CaCrF6 in R-3m (on the lattice of SrCrF6) was studied in r²SCAN (remark: doubtful: the run may have ended in a false, metastable or unconverged electronic or spin state), where its density of states N(E) averaged over approximately E_F ± 0.2 eV equals 0.591 states/eV per atom.
AuTi7 in P4/mmm, No. 123 was studied in HSE12s, where its density of states N(E) averaged over approximately E_F ± 0.2 eV equals 0.852 states/eV per atom.